{"formula": "VFeCoGe", "sg": "P4mm", "xc": "BLYP+SOC", "density of states within about 0.2 eV of the Fermi energy [states/eV per atom]": 0.856, "largest local magnetic moment (spin contribution) [μB]": 0.962, "maximum absolute local orbital moment [μB]": 0.037}
{"formula": "Ga2Ir2Mg", "sg": "No. 127", "case": "at 3 GPa", "xc": "PBEsol", "density of states within about 0.2 eV of the Fermi energy [states/eV per atom]": 0.245}
{"formula": "Pd3Sb2", "sg": "No. 72", "xc": "BEEF-vdW", "density of states within about 0.2 eV of the Fermi energy [states/eV per atom]": 0.410}
{"formula": "NiCo4Pd", "sg": "P3m1", "xc": "LDA", "density of states within about 0.2 eV of the Fermi energy [states/eV per atom]": 0.878, "spin polarisation of the electronic states near the Fermi level [%]": -61.46, "largest local magnetic moment (spin contribution) [μB]": 1.761}
{"formula": "ScP (scandium phosphide)", "sg": "No. 187", "case": "-1.5% uniaxial strain along [11-20]", "xc": "HSE06", "density of states within about 0.2 eV of the Fermi energy [states/eV per atom]": 0.052}
{"formula": "AgAl5", "sg": "P-3m1", "xc": "LDA", "density of states within about 0.2 eV of the Fermi energy [states/eV per atom]": 0.399}
{"formula": "CaPdAu", "sg": "Imma", "case": "on the lattice of CaPdCu", "xc": "HSE06", "density of states within about 0.2 eV of the Fermi energy [states/eV per atom]": 0.214}
{"formula": "Cd2Cu2SSe3", "sg": "No. 65", "xc": "PBEsol+D3(BJ)", "density of states within about 0.2 eV of the Fermi energy [states/eV per atom]": 0.508}